Calculated properties

crystal & space group & method & remark & atomic volume [A^3/atom] \\
\hline
Ni$_8$Pt & I4/mmm & SevenNet-l3i5 (machine-learned potential) & - & 11.4 \\
Pd$_8$VTi$_3$ & C2/m & PBEsol & doubtful: it relaxed to a cell whose proportions differ from the given one's by over 8% & 14.5 \\
TiZrHf$_2$Ge$_4$O$_{16}$ & Pmm2 & r2SCAN & - & 10.7 \\
CoPdNi2 & P4/mmm & PBEsol & - & 11.5 \\
InMgCa & Pnma & MACE-MPA-0 (machine-learned potential) & - & 28.0 \\
FeVTa$_6$ & I4/mmm & r2SCAN & - & 16.4 \\
MnV$_2$Ti & Immm & r2SCAN & - & 13.2 \\
Ti2CoNi3Al10 & Amm2 & HSE06 & - & 13.6 \\
CoFeSi & P-3m1 & r2SCAN & - & 10.7 \\
hexagonal U3FePt2Ga3 & P-6 & LDA & - & 17.2 \\
Al$_5$Ni$_2$RuTi$_2$ & P4/mmm & PBEsol & - & 13.7 \\
HgCd$_3$Ge$_2$Te$_8$ & C2 & HSE06 & - & 35.6 \\
InYSeS$_2$ & Cm & PET-MAD-S 1.6+D3(BJ) (machine-learned potential) & - & 26.5 \\
Sn$_6$Ir$_4$Zr & I-42m & PBEsol & - & 20.8 \\
CuNi$_6$Pt & P4/mmm & PBEsol & - & 11.1 \\
Sc$_4$GeO$_8$ & C2/m & PBEsol & - & 11.8 \\
Zr$_5$S$_2$ & C2/c & PBEsol & - & 18.9 \\
AgCaSr & C2/m & r2SCAN+SOC & - & 35.5 \\
Cu2GaAlS4 & Fmm2 & HSE06 & - & 18.7 \\
CrMoP$_4$ & Cm & HSEsol & - & 13.0 \\
Cu$_8$Ag & C2/m & PBEsol & - & 11.9 \\
ZrPdAs$_2$ & P4/nmm & r2SCAN & - & 17.6 \\
Bi$_4$STe$_4$Se & Cm & HSE06+D3 & - & 32.4 \\
PbSn$_2$Nb$_2$TiZr$_3$ & Amm2 & r2SCAN & - & 21.4 \\
lithium platinate & C2/m & r2SCAN & - & 9.3 \\
Ag$_6$NbTa$_2$ & R-3m & PBEsol & - & 16.6 \\
LiK$_5$SbAs & R3m & r2SCAN & - & 35.0 \\
Hf5In & P-62m & PBEsol & - & 21.4 \\
Au$_6$Ag$_2$Rh & Immm & PET-OMat-S (machine-learned potential) & - & 17.4 \\
Tl5Cl3Br2 & C2/m & PBEsol & - & 33.0 \\
Ba$_4$SiGeTe$_8$ & Pm & GAM & - & 41.5 \\
RhTiP & F-43m & r2SCAN & - & 15.7 \\